DFT results

- In2S3 in I41/amd: DFT (PBEsol) calculated largest Eg near the Fermi energy 0.930 eV, calculated energy of the lowest unoccupied state relative to the highest occupied state 0.930 eV [observed: band gap = 2.0 eV (β, direct)]
- GeIr2La in I41/amd: optPBE-vdW average DOS within approximately ±0.4 eV of the Fermi level 0.420 states/eV per atom